| Formula | Symmetry | Case | Functional | Adsorption energy of S by HSE06+D4 [eV] |
|---|---|---|---|---|
| orthorhombic IrCuB(010) surface | #43 | - | the study of adsorption in HSE06+D4 (starting from r²SCAN's structures) | -1.86 |
| orthorhombic Ca4Ag3In(001) surface | #25 | - | the study of adsorption in HSE06+D4 (starting from r²SCAN's structures) | -2.739 |
| tetragonal AgCuHgSnTe4(001) surface | #82 | - | the study of adsorption in HSE06+D4 (starting from r²SCAN+rVV10's structures) | 0.36 |
| tetragonal NdCu2Ga2(112) surface | #139 | - | the study of adsorption in HSE06+D4 (starting from r²SCAN's structures) | -2.11 |
| cubic tricopper arsenide (Cu3As) | #221 | (111) facet | the study of adsorption in HSE06+D4 (starting from r²SCAN's structures) | -0.69 |